DFT results

Compound  Case  Method  Remark  Log10 of the reaction probability per collision from the gas (300 °C, if the layer doesn't block it)
the reaction SiH3N(CH3)2* → SiH2N(CH3)2* + H* on Si-terminated tetragonal MoSi2(112) precovered with 8.1 Cl per nm²  1.24 nm² cell  harmonic transition-state theory on optB88-vdW//rev-vdW-DF2  the same calculation in rev-vdW-DF2 missed its lab check on clean surfaces' barriers; the layer has a lower arrangement that the search missed; the saddle has no imaginary mode on a rigid slab; the surface itself rearranges; may include a further rebuilding of the surface; may be too fast, as any rise to the separated fragments isn't counted  -12.9